Simulation summary

## a stack of α-In2Se3-type Ga2Se3 (fourfold side up), α-In2Se3-type Ga2Se3 (fourfold side down) and α-In2Se3-type Ga2Se3 (fourfold side up) (bottom to top) in AcBbA BcCaB CbAaC stacking, sites lettered from the bottom, anions in capitals
r²SCAN+rVV10 results
remark: not checked against measurements
valence band maximum relative to the vacuum above (at 0.32 of the way from Γ to M): -5.037 eV
share of the valence band maximum on layer 1 from the bottom: 1 %
share of the valence band maximum on layer 2 from the bottom: 70 %
share of the valence band maximum on layer 3 from the bottom: 29 %
conduction band minimum relative to the vacuum above (at Γ): -3.836 eV
share of the conduction band minimum on layer 1 from the bottom: 36 %

## stack of MoS2, WS2 and WS2 (bottom to top) in AbA CaC BcB stacking, stacking sequence read from the bottom up, capital letters denote anions, lattice-matched by strain
optB86b-vdW results
remark: not checked against measurements
valence band maximum relative to the vacuum above: -5.363 eV
conduction band minimum relative to the vacuum above: -4.231 eV

## a parallel bilayer of GaSe-type AlTe on InSe in AbbA CaaC stacking, sites lettered from the bottom, anions in capitals, strained to a common lattice
rev-vdW-DF2 with spin-orbit coupling results
remark: not checked against measurements
valence band maximum relative to the vacuum above (at 0.15 of the way from Γ to K): -5.318 eV
share of the valence band maximum on layer 1 from the bottom: 30 %
share of the valence band maximum on layer 2 from the bottom: 70 %
conduction band minimum relative to the vacuum above (at Γ): -4.398 eV
share of the conduction band minimum on layer 1 from the bottom: 83 %
share of the conduction band minimum on layer 2 from the bottom: 17 %

## 5-layer stack of BN in Ab Bc Ab Ca Ac stacking, stacking sequence read from the bottom up, capital letters denote anions
optB86b-vdW results
remark: not checked against measurements
valence band maximum relative to the vacuum above: -6.009 eV
conduction band minimum relative to the vacuum above: -1.871 eV

## 2L WSe<sub>2</sub> (3R, AbA/BcB), stacking sequence read from the bottom up, capital letters denote anions
r²SCAN+rVV10 results
remark: not checked against measurements
valence band maximum relative to the vacuum above (at Γ): -5.249 eV
share of the valence band maximum on layer 1 from the bottom: 47 %
share of the valence band maximum on layer 2 from the bottom: 53 %
conduction band minimum relative to the vacuum above (at K): -3.701 eV
share of the conduction band minimum on layer 1 from the bottom: 100 %
share of the conduction band minimum on layer 2 from the bottom: 0.00 %

## anti-aligned PtSe<sub>2</sub>-on-HfS<sub>2</sub> bilayer in the AbC AcB registry, stacking sequence read from the bottom up, capital letters denote anions, lattice-matched by strain
rev-vdW-DF2 results
remark: not checked against measurements
valence band maximum relative to the vacuum above: -5.754 eV
conduction band minimum relative to the vacuum above: -5.321 eV

## a 5-layer stack of WS2 in AbA BaB AbA BaB AbA stacking, sites lettered from the bottom, anions in capitals
r²SCAN+rVV10 results
remark: not checked against measurements
valence band maximum relative to the vacuum above (at Γ): -5.334 eV
share of the valence band maximum on layer 1 from the bottom: 6 %
share of the valence band maximum on layer 2 from the bottom: 26 %
share of the valence band maximum on layer 3 from the bottom: 37 %
share of the valence band maximum on layer 4 from the bottom: 26 %
share of the valence band maximum on layer 5 from the bottom: 6 %

## bilayer of GaSe-type In2SSe (Se-In-In-S from the bottom) on InSe in AbbA CaaC stacking, stacking sequence read from the bottom up, capital letters denote anions, lattice-matched by strain
optB86b-vdW results
remark: not checked against measurements
valence band maximum relative to the vacuum above: -6.090 eV
conduction band minimum relative to the vacuum above: -5.011 eV

## antiparallel bilayer of GaS on H-MoTe2 in AbA BaaB stacking, stacking sequence read from the bottom up, capital letters denote anions, lattice-matched by strain
DFT-LDA results
remark: not checked against measurements
valence band maximum relative to the vacuum above: -5.198 eV
conduction band minimum relative to the vacuum above: -4.015 eV

## stack of α-In2Se3-type In2S3 (fourfold side down), α-In2Se3-type In2S3 (fourfold side up) and α-In2Se3-type In2S3 (fourfold side down) (bottom to top) in AbBcA BaCcB CaAbC stacking, stacking sequence read from the bottom up, capital letters denote anions
rev-vdW-DF2 results
remark: not checked against measurements
valence band maximum relative to the vacuum above: -7.066 eV
conduction band minimum relative to the vacuum above: -6.310 eV

## 3-layer MoSe<sub>2</sub> slab with the stacking sequence AbA BcB CaC, stacking sequence read from the bottom up, capital letters denote anions
optB86b-vdW results
remark: not checked against measurements
valence band maximum relative to the vacuum above: -5.282 eV
conduction band minimum relative to the vacuum above: -4.246 eV

## monolayer HfSe2 on a polar monolayer of α-In2Se3-type Ga2Se3, 1×1 on 1×1 cells, the polar layer strained to fit, the polar layer's dipole away from HfSe2, which lies on its sixfold side
optB86b-vdW results
remark: not checked against measurements
valence band maximum relative to the vacuum above: -5.633 eV
conduction band minimum relative to the vacuum above: -5.196 eV